Simulation summary

Cu substituting for Mg in Mg2Ga5 (I4/mmm) (1 in 12) was studied in AM05, where its density of states within about 0.4 eV of the Fermi level equals 0.273 states/eV per atom.

The point defect Rh$_\text{Ti}$ (8-fold site) in hexagonal Ti$_5$Si$_3$ (site fraction 1/20) was studied in r²SCAN, where its density of states within about 0.4 eV of the Fermi level equals 0.673 states/eV per atom.

The point defect Zr$_\text{Ca}$ in AuPtCa$_2$ (Fm$\bar{3}$m) (site fraction 1/16) was studied in HSE06, where its density of states within about 0.4 eV of the Fermi level equals 0.416 states/eV per atom.

A two-dimensional crystal of TlAsS$_2$ (P$\bar{1}$) (layer number N = 1) was studied in r²SCAN+rVV10, where its mean electron effective mass equals 1.55 m_e.

The neutral point defect V$_\text{Rh}$ in RhTa$_3$ (Pm$\bar{3}$n) (simulation box of 32 atoms) was studied in r²SCAN, where its density of states within about 0.4 eV of the Fermi level equals 0.708 states/eV per atom.

Within r²SCAN, PdNb$_2$ (Fmmm) is found to have a volume of 16.8 Å³/atom.

Within rev-vdW-DF2, a (111)-oriented PdRb$_2$F$_6$ surface (Fm$\bar{3}$m) (4.9 Å slab) is found to have an electron affinity of 4.23 eV.

The (110) surface of LiNbFeSn (F-43m) (4.3 Å film) was studied in PBEsol, where its surface energy equals 1.80 J/m2.

The point defect W$_\text{Sc}$ in rock-salt ScS (site fraction 1/16) was studied in HSE06, where its density of states within about 0.4 eV of the Fermi level equals 0.382 states/eV per atom.

TiRbKBrCl$_5$ (Imm2) was studied in r²SCAN (remark: doubtful: the cell and its end members may not have kept one structure), where its energy of mixing from Rb2TiBrCl5 and K2TiBrCl5 in the I4mm structure equals 0.964 meV/atom.

Within MACE-MPA-0 (machine-learned potential), Ga$_2$PtZr$_2$ (P4/mbm) is found to have a bulk modulus of 132 GPa.

The point defect Zn$_\text{Mn}$ (5-fold site) in Mn$_3$N$_2$ (P4/mmm) (site fraction 1/24) was studied in r²SCAN+rVV10, where its density of states within about 0.4 eV of the Fermi level equals 0.290 states/eV per atom, its spin polarisation near the Fermi level equals 0.87 %, its net spin moment of the cell equals 4.335 μB and its largest spin moment on one atom equals 3.600 μB.